First-principles data

Compound & Space group & Theory & Remark & Result \\
\hline
tetragonal IrCuO₄ & I4₁md & DFT (PBEsol) & without LO-TO splitting & top optical phonon 767 cm-1 \\
orthorhombic Hf₂TiN & Cmmm & DFT (r2SCAN) & - & volume 16.4 Å³/atom \\
rhombohedral FeCuP₂O₆ & R3 & hybrid DFT (HSE06) & doubtful: the cells may be in different spin or electronic states, so their differences needn't come from the stated change & computed band gap 1.19 eV \\
TiNbRh6Pb4 & Cmmm & DFT (PBEsol) & - & lowest optical phonon at the zone centre (negative if imaginary) -36.69 cm⁻¹ \\